[r²SCAN+rVV10] C12H8CuN10 (space group P21/c, monoclinic): effective mass of holes in the c direction = 34 m₀
[r²SCAN] tetragonal KSbF6 (space group P42/mcm, tetragonal): hole effective mass in the ab plane = 19 m₀, effective mass of holes in the c direction = 8.1 m₀
[r²SCAN+rVV10] AgNbS3 (silver niobium sulfide) (space group P-1, triclinic): mh at 3° to [100] = 0.16 m₀, hole effective mass at 6 degrees from the crystallographic c direction = 1.7 m₀, hole effective mass at 6° from the normal to the ac plane = 12 m₀
[r²SCAN+rVV10] Li3BaSb2 (lithium barium antimonide) (space group C2/m, monoclinic): effective hole mass parallel to b = 0.23 m₀, hole effective mass at 8° from the c* axis = 0.67 m₀, mh at 8° to [100] = 3.6 m₀
[r²SCAN+U] Co3CrO8 (cobalt chromium oxide) (space group Cc, monoclinic): effective hole mass parallel to b = 2.7 m₀, mh at 4° to [100] = 4.2 m₀, hole effective mass at 4° from the c* axis = 17 m₀
[r²SCAN+rVV10] Rb3ScAs2 (rubidium scandium arsenide) (space group Ibam, orthorhombic): effective mass of holes in the c direction = 0.48 m₀, hole effective mass along a = 0.80 m₀, effective hole mass parallel to b = 7.2 m₀
[r²SCAN] Am1 I3 O9 (space group P21/c, monoclinic): effective hole mass parallel to b = 35 m₀, hole effective mass at 3 degrees from the crystallographic c direction = 37 m₀
[r²SCAN+U+rVV10] CeFeBr6 (space group P-31m): hole effective mass in the ab plane = 13 m₀, effective mass of holes in the c direction = 8.1 m₀
[r²SCAN+rVV10] H2 O4 Te1 (space group Pc, monoclinic): effective hole mass parallel to b = 1.6 m₀, hole effective mass at 20 degrees from the crystallographic c direction = 3.6 m₀, m* of holes at 20° from the normal to (100) = 4.0 m₀
[r²SCAN] O6 Sr1 Te1 Zr1 (space group P-31c, trigonal): hole effective mass in the ab plane = 4.0 m₀, effective mass of holes in the c direction = 6.6 m₀
[r²SCAN+rVV10] NbI3 (niobium iodide) (space group C2/m, monoclinic): effective mass of holes in the c direction = 0.32 m₀, effective hole mass parallel to b = 3.7 m₀, hole effective mass along a = 6.5 m₀
[r²SCAN] BaBeO2 (barium beryllium oxide) (space group P3121, trigonal): hole effective mass in the ab plane = 3.8 m₀, effective mass of holes in the c direction = 6.0 m₀
[r²SCAN] Rb4AgCu3F12 (space group I4/mmm): hole effective mass in the ab plane = 9.1 m₀, effective mass of holes in the c direction = 0.21 m₀
[r²SCAN] NaLiPbF6 (sodium lithium lead fluoride) (space group P-31c, trigonal): hole effective mass in the ab plane = 31 m₀, effective mass of holes in the c direction = 12 m₀
[r²SCAN] ScTaO4 (scandium tantalum oxide) (space group C2/c, monoclinic): m* of holes at 18° from the normal to (100) = 1.4 m₀, hole effective mass at 18 degrees from the crystallographic c direction = 3.4 m₀, effective hole mass parallel to b = 8.5 m₀
[r²SCAN+U] Fe7 O16 Si4 (space group P21/c, monoclinic): effective hole mass parallel to b = 38 m₀